First-principles data

Formula, Space group, System, Method, Result
ordered BaSe0.2S0.8, "Immm, No. 71", calculated at 300 K, r²SCAN+rVV10, phonon frequency below which 50% of the heat is carried 35 cm⁻¹; phonon frequency below which 90% of the heat is carried 85 cm⁻¹
Pb(OH)Cl, C2/m, electrons, HSE06 with spin–orbit coupling, thermopower at 900 K for a doping level of 1e+18 cm⁻³ -606 uV/K; thermopower at 900 K for a doping level of 1e+19 cm⁻³ -408 uV/K; thermopower at 900 K for a doping level of 1e+20 cm⁻³ -215 uV/K; thermopower at 900 K for a doping level of 1e+21 cm⁻³ -63 uV/K
BaAl2O4, "P6322, No. 182", conduction-band electrons, HSE06 with spin–orbit coupling, thermopower at room temperature for a doping level of 1e+18 cm⁻³ -390 uV/K; thermopower at room temperature for a doping level of 1e+19 cm⁻³ -200 uV/K; thermopower at room temperature for a doping level of 1e+20 cm⁻³ -63 uV/K
Lu3(SeO3)4F, P63, at 600 K, r²SCAN, 50% quantile of the κ_L-weighted phonon frequency distribution for a 100 nm grain size 41 cm⁻¹; 90% quantile of the κ_L-weighted phonon frequency distribution for a 100 nm grain size 152 cm⁻¹
AlSnO3, "P-31m, No. 162", -, r²SCAN, Al root mean square displacement (1D RMSD) at 298 K 0.068 Å; Sn root mean square displacement (1D RMSD) at 298 K 0.066 Å; O root mean square displacement (1D RMSD) at 298 K 0.079 Å
ordered CaSe0.2S0.8, "C2/m, No. 12", -, r²SCAN, Ca root mean square displacement (1D RMSD) at 298 K 0.090 Å; Se root mean square displacement (1D RMSD) at 298 K 0.085 Å; S root mean square displacement (1D RMSD) at 298 K 0.087 Å
In2Te2Se, "I41md, No. 109", -, HSE06 with spin–orbit coupling, electrical conductivity per relaxation time σ/τ of the undoped material at 900 K 0.00010 ×10¹⁸ per Ω m s
SrLaAgTe2S, "Cmcm, No. 63", -, r²SCAN with spin–orbit coupling, electrical conductivity per relaxation time σ/τ of the undoped material at 600 K 5.2e-05 ×10¹⁸ per Ω m s; electrical conductivity per relaxation time σ/τ of the undoped material at 900 K 0.0041 ×10¹⁸ per Ω m s